LuFe4Si2 in Pnnm, (211) surface | r2SCAN | E_surf 2.10 J/m2
hexagonal CP₂V₄ (213̄1) in P6̄2m | r2SCAN | E_surf 2.12 J/m2
KLaAg6Sc3TaO12 in P312, (11-20) surface | r2SCAN | E_surf 0.68 J/m2
trigonal ordered Ba₀.₅Sr₀.₅Ge₂ (101̄2) in P3̄m1 | r2SCAN | E_surf 0.62 J/m2
rhombohedral W₄Tc intermetallic in R3̄m, (011̄2) facet | r2SCAN | E_surf 3.57 J/m2
CsIO3 in P21/m, (001) surface, another cut | r2SCAN | E_surf 0.14 J/m2
LiMn2Zn in F-43m, (110) surface | r2SCAN | E_surf 1.19 J/m2
monoclinic molybdenum dioxide (011) in P2₁/c | r2SCAN | E_surf 1.65 J/m2
cubic ordered Zr₀.₅Ti₀.₅Mn₂ (100) in F4̄3m | PBEsol | E_surf 3.12 J/m2
brannerite-type magnesium metavanadate (201̄) | r2SCAN | E_surf 0.81 J/m2
rhombohedral Ge₂S₆V₃ (101̄4) in R3̄ | r2SCAN (remark: perhaps lowered by a distortion) | E_surf 0.83 J/m2
tetragonal silver scandium sulfide AgScS₂ (001) in I4₁md | r2SCAN (remark: perhaps lowered by a distortion) | E_surf 0.48 J/m2
trigonal BePSSc (112̄0) in P3m1 | r2SCAN+rVV10 | E_surf 1.16 J/m2
monoclinic neodymium magnesium titanate (Nd₂MgTiO₆) in P2₁/c, (010) facet | r2SCAN | E_surf 1.37 J/m2
Ca2MnAl3 in P4332, (210) surface | r2SCAN | E_surf 1.08 J/m2
rhombohedral ordered Hf₀.₅Ti₀.₅Mn₂ (0001) in R3m | r2SCAN | E_surf 2.16 J/m2